Computed values

compound; space group; method; result
Ti6BBi2; P-62m; r2SCAN; DOS at E_F with SOC 0.31 per eV per atom
orthorhombic Y2GaTe; #63; r²SCAN+rVV10; "elastic tensor component C44 34.2 GPa; elastic tensor component C55 80.4 GPa; elastic tensor component C66 36.8 GPa"
tetragonal MgZn2MnS4; #121; r2SCAN; largest spin magnetic moment in an atom-centered sphere 4.19 μB
hexagonal Ba5Er2Al2ZrO13; #194; r2SCAN; "n(Zr 4d) per atom summed over filled states 1.9; centroid of the occupied Zr 4d PDOS (E_VBM = 0) -2.44 eV; n(O 2p) per atom summed over filled states 5.2; centroid of the occupied O 2p PDOS (E_VBM = 0) -1.57 eV"
orthorhombic Ca3ZnAl; #63; r2SCAN; atomic volume 28.6 Å³/atom
SbClF10; Pbcm; r²SCAN+rVV10; "average volume of antimony atoms by Bader partitioning 8.2 Å3; average volume of chlorine atoms by Bader partitioning 7.9 Å3; average volume of fluorine atoms by Bader partitioning 14.7 Å3"
tetragonal La2MgRh4Bi3; #115; r2SCAN; "unscreened free-electron (Drude) plasma energy 2.87 eV; minimum principal-axis bare plasma energy ħω_p,min 2.40 eV; lowest plasmon frequency 11.60 eV; percentage of solar radiation absorbed by an opaque slab 47 %; daylight transmission at 10 nm thickness 27 %; bandwidth of hyperbolic dispersion 0.00 eV"
monoclinic ordered Hf0.5Ti2.5N2; #12; r2SCAN; "ε″ (interband, 0.5 eV) 53; ε″ (interband, 0.75 eV) 39; ε″ (interband, 1 eV) 34; ε″ (interband, 1.25 eV) 31; ε″ (interband, 1.5 eV) 27; ε″ (interband, 2 eV) 18"